## La2Sb3 in I-43d
DFT-PBE results
formation energy: -0.84 eV per atom

## Mn2Ge3 in P-3m1
DFT-r2SCAN results
formation energy: 0.05 eV per atom